Simulation summary

## intermetallic TiNi₃ (#166)
r²SCAN results
incompressibility: 214 GPa

## Sc3NiC4 (Immm)
r²SCAN results
enthalpy of formation: -0.54 eV/atom

## Pt₂Au₂ZrO₅ (platinum gold zirconium oxide) (#160)
r²SCAN results
density: 11.26 g/cm3
ΔE vs. competing phases: 285 meV/atom
atomisation energy per atom: 4.94 eV/atom
D(E_F): 0.31 per eV per atom

## Mg2TiO4 (Cm)
r²SCAN results
magnetization M: 0.00 Bohr magnetons per atom

## Zr₂Pt₂GeSi (#11)
r²SCAN+D4 results
magnetization M: 0.00 Bohr magnetons per atom

## BaGeO₂(SO₄) (#11)
r²SCAN results
calculated min. direct gap: 4.36 eV

## LaAlZrO₅ (lanthanum aluminum zirconium oxide) (#129)
r²SCAN results
magnetization M: 0.00 Bohr magnetons per atom

## intermetallic MoCrRh₅Pt (#38)
r²SCAN results
magnetization M: 0.00 Bohr magnetons per atom

## WAsBr (Pnma), (001) surface
GGA-PBEsol results
work function Φ: 5.26 eV

## ordered ZnSb₀.₅As₀.₅(111) surface (#19)
r²SCAN+rVV10 results
E_surf: 0.60 J/m2

## Ni₃TiTe₅ (nickel titanium telluride) (#194)
r²SCAN+rVV10 results
atomic volume: 23.4 Å³ per atom

## Zn₂Ta₂O₇ (zinc tantalum oxide) (#2)
r²SCAN results
enthalpy of formation: -2.55 eV/atom